## Ni at the [1-100](11-22) STGB in hcp Ru (tilt axis [1-100], boundary plane (11-22)), most favorable segregation site, 1 solute per 0.95 nm²
r2SCAN results
minimum Ni-Ru distance from the solute: 2.50 Å
Bader charge of solute Ni: 0.01 e
V_Vor(Ni solute): 13.5 Å³